First-principles data

| formula | space group | theory | remark | net spin moment [Bohr magnetons per atom] |
|---|---|---|---|---|
| K2ZnTe2 | #72 | r²SCAN+rVV10 | - | 0.00 |
| CdIn4Sb4S | #8 | r²SCAN+rVV10 | - | 0.00 |
| Zr4AsTe5 | C2/m | r²SCAN+rVV10 | - | 0.00 |
| ZnFeCrO4 | #74 | DFT-HSE06 | - | 0.29 |
| Ca2Sn3O8 | #12 | DFT-r2SCAN | - | 0.00 |
| Tl4HfTe4 | #148 | r²SCAN+rVV10 | - | 0.00 |
| Li7W5O16 | #1 | r²SCAN+U | - | 0.00 |
| Ti15VO24 | #1 | r²SCAN+U | the magnetic order is undecided | 0.00 |
| ScMn2BC | #63 | DFT-r2SCAN | the magnetic order is undecided | 0.00 |
| Li2GeN2 | P21/c | DFT-r2SCAN | - | 0.00 |
| TaAu4 | #87 | DFT-r2SCAN | - | 0.00 |
| NaCl-type thorium monophosphide | - | DFT-r2SCAN | - | 0.00 |
| C3H8S2 | #14 | r²SCAN+D4 | - | 0.00 |
| ZnSc3N2 | #194 | DFT-r2SCAN | - | 0.03 |
| Li2Zn(CO3)2 | #148 | r²SCAN+rVV10 | - | 0.00 |
| Cu3AsO4 | #164 | DFT-r2SCAN | - | 0.00 |
| CaTi2O4 | #63 | DFT-r2SCAN | - | 0.00 |
| HfTi2N2 | #166 | DFT-r2SCAN | - | 0.00 |
| CuTa2S4 | #156 | r²SCAN+rVV10 | - | 0.00 |
| yttrium oxyhydroxide | #11 | r²SCAN+rVV10 | - | 0.00 |
| Cu(C4H4N2)(NO3)2·2H2O | C2/c | r²SCAN+rVV10 | - | 0.00 |
| MgAl2Te2S2 | #166 | r²SCAN+rVV10 | - | 0.00 |
| VFe4Co | #123 | DFT-r2SCAN | - | 1.74 |
| CuHgTe2 | #122 | DFT-r2SCAN | - | 0.00 |
| LiMgAl2 | #216 | DFT-r2SCAN | - | 0.00 |
| TlCo3O6 | #12 | r²SCAN+U | - | 0.00 |
| Ti3InC2 MAX phase | - | DFT-r2SCAN | - | 0.00 |
| K3Cu3P2 | #166 | r²SCAN+rVV10 | - | 0.00 |
| InAl2P3 | #9 | DFT-r2SCAN | - | 0.00 |
| YV2Ga4 | #139 | DFT-r2SCAN | - | 0.00 |
| Ba3HfNb4O15 | P4bm | r²SCAN+rVV10 | - | 0.00 |
| zinc sulphate | #216 | DFT-r2SCAN | - | 0.00 |